Calculated properties

orthorhombic Cu3Pd [Cmcm, No. 63] was studied in r2SCAN, where its DOS within ~0.2 eV of EF equals 0.310 states/eV per atom.
tetragonal Zr3C2N [I4/mmm, No. 139] was studied in PET-OMAD-S (machine-learned potential), where its elastic stiffness c44 equals 124.8 GPa, its Hill-averaged Poisson ratio equals 0.224, its polycrystalline P-wave velocity equals 7.843 km/s, its polycrystalline transverse sound velocity equals 4.678 km/s and its θD^el equals 666.2 K.
Within r2SCAN, Na2BeS2 [Ibam] is found to have an effective mass of electrons of 0.33 m₀.
orthorhombic InCuSrS3 [Cmcm, No. 63] was studied in r2SCAN (remark: doubtful), where its hole effective mass (harmonic mean over directions) equals 1.051 m₀.
Within PET-OMAD-S (machine-learned potential), trigonal AlGaIn2Sb4 [P3m1, No. 156] is found to have a compression modulus of 45 GPa.
Within PBEsol, trigonal ZrHfN [P3m1, No. 156] is found to have a formation energy per atom of -1.33 eV atom⁻¹.
orthorhombic NbTa2HfC4 [Pmmm, No. 47] was studied in PBEsol+DMFT, where its maximum PM-phase persistent d-shell moment equals 0.076 μ_B, its largest instantaneous d-shell magnetic moment equals 1.655 μ_B and its quasiparticle mass renormalisation equals 1.018.
Within DD-RSH-CAM, monoclinic SO3 [P2_1/c, No. 14] ([001]–[010] shear strain: +3%) is found to have a calculated band-gap energy of 10.91 eV.
trigonal PbCs2F6 [P-3m1, No. 164] (at 3 GPa) was studied in r2SCAN, where its lowest zone-centre optic mode frequency (negative when imaginary) equals 75.69 cm-1, its mean electronic dielectric constant ε∞ equals 2.484 and its mean long-wavelength refractive index equals 1.576.
RuCu3 [Pmmm] was studied in r2SCAN, where its formation energy per atom equals 0.22 eV atom⁻¹.
Within LDA, trigonal Ga2In2STe3 [P3m1, No. 156] is found to have a formation energy per atom of -0.38 eV atom⁻¹.
orthorhombic Cu4TiAgPt4 [Pmmm, No. 47] (-3% (100) biaxial strain) was studied in HSE06, where its DOS within ~0.2 eV of EF equals 0.277 states/eV per atom, its E(ε) − E(0) equals 15.11 meV atom⁻¹ and its average of the two in-plane principal stresses (tension taken as positive) equals -5.719 GPa.
monoclinic InAgMg2Se4 [Cm, No. 8] was studied in PET-MAD-S 1.6 (machine-learned potential), where its Voigt–Reuss–Hill shear modulus equals 14.78 GPa, its Young's modulus (Voigt–Reuss–Hill average) equals 39.89 GPa, its Hill-averaged Poisson ratio equals 0.350, its polycrystalline P-wave velocity equals 3.771 km/s, its polycrystalline transverse sound velocity equals 1.812 km/s and its θD^el equals 202.0 K.
CaYNO [P4/mmm] was studied in PBEsol, where its atomic volume equals 14.0 Å³ per atom.
monoclinic SnIn2I4 [C2/m, No. 12] (at 2 GPa) was studied in LDA, where its atomic volume equals 33.2 Å³ per atom.
Within HSE06, PNO [I212121] (-0.8% uniaxial strain along [100]) is found to have a calculated min. direct gap of 7.232 eV.